Computed values

With r2SCAN, we obtain for GaLi2Mn2Te5 (space group C2/m, No. 12) a magnetic moment of 0.00 μB/atom.

Calculations on NaO6Os2 (space group P2_1/m, No. 11) with r2SCAN (remark: the magnetic order is undecided) yield a magnetic moment of 0.00 μB/atom.

With PBE, we obtain for CaIr2U (space group R-3m, No. 166) a magnetic moment of 0.13 μB/atom.

With r2SCAN, we obtain for Ti6PtZnN2 (space group Fm-3m) a magnetic moment of 0.10 μB/atom.